According to DFT-LDA, NbSnSe4 [P-3m1] (remark: doubtful: it includes the strain energy of another functional's geometry) has an energy of formation of -0.55 eV per atom. According to MACE-MPA-0 (machine-learned potential), KBa2Ta3O9 [P-3m1] has an energy of formation of -2.96 eV per atom. At the GGA-PBEsol level, KPt2S3 [R-3m] shows an energy of formation of -0.71 eV per atom. At the MACE-MPA-0 (machine-learned potential) level, Ca2HfSnO6 [Pmm2] shows an energy of formation of -2.86 eV per atom. According to GGA-PBE, Cu3Co2Ni3 [P-4m2] (remark: doubtful: it includes the strain energy of another functional's geometry) has an energy of formation of 0.10 eV per atom. At the GGA-PBEsol level, NbW2C3 [P-6m2] (P3m1 ordering, 33% unlike pairs) shows an energy of formation of -0.07 eV per atom. According to r2SCAN meta-GGA, SnSi3O8 [Pmm2] has an energy of formation of -2.48 eV per atom. At the SevenNet-l3i5 (machine-learned potential) level, Sr3Si2Sb4 [C2/c] shows an energy of formation of -0.59 eV per atom. At the PET-OMat-S (machine-learned potential) level, chalcopyrite lithium indium diselenide shows an energy of formation of -0.89 eV per atom. According to r²SCAN+rVV10, Pb2ZnF6 [I4/mmm] has an energy of formation of -2.60 eV per atom. At the PET-OMat-S (machine-learned potential) level, LiMo3Se6 [P-3m1] (remark: doubtful: it includes the strain energy of another functional's geometry) shows an energy of formation of -0.49 eV per atom. According to SevenNet-l3i5 (machine-learned potential), In4Ga4S3Se5 [P3m1] (remark: doubtful: it includes the strain energy of another functional's geometry) has an energy of formation of -0.52 eV per atom. At the r2SCAN meta-GGA level, ZrCoAs [P-42m] shows an energy of formation of -0.45 eV per atom. According to optB88-vdW, ZrTiMo2Si8 [Pm] (remark: doubtful: it includes the strain energy of another functional's geometry) has an energy of formation of -0.27 eV per atom. At the optB88-vdW level, TiWB3 [Cmcm] (remark: doubtful: it includes the strain energy of another functional's geometry) shows an energy of formation of -0.51 eV per atom. According to DFT-LDA, HfVWC2 [R3m] (remark: doubtful: it includes the strain energy of another functional's geometry) has an energy of formation of -0.51 eV per atom. At the GGA-PBE level, Sc2Ta2Al3 [P6/mmm] (remark: doubtful: it includes the strain energy of another functional's geometry) shows an energy of formation of -0.33 eV per atom. According to revTPSS, lead palladium oxide [Imma] (remark: doubtful: it includes the strain energy of another functional's geometry) has an energy of formation of -0.80 eV per atom. At the GGA-PBE level, Ta5Nb [Pmm2] (remark: doubtful: it includes the strain energy of another functional's geometry) shows an energy of formation of 0.23 eV per atom. According to optB88-vdW, InAl5Sb6 [Pmm2] (remark: doubtful: it includes the strain energy of another functional's geometry) has an energy of formation of -0.21 eV per atom. According to PBE+D3(BJ), BiSb3Se3Te3 [Cm] has an energy of formation of -0.16 eV per atom. At the r2SCAN meta-GGA level, Ti2CSi [Pmc2_1] shows an energy of formation of -0.55 eV per atom. At the DFT-LDA level, ScAlN2 [P-3m1] (remark: doubtful: it includes the strain energy of another functional's geometry) shows an energy of formation of -1.95 eV per atom. According to GGA-PBE, 4H-SiC [P63mc] (started as P63mc (form 1)) (remark: doubtful: it includes the strain energy of another functional's geometry) has an energy of formation of -0.24 eV per atom. Experiment gives it a formation enthalpy of -66.6 kJ/mol (4H).